GaNi₃Mg₂ (R-3m) by r²SCAN -> density of states within about 0.4 eV of the Fermi energy 0.516 states/eV per atom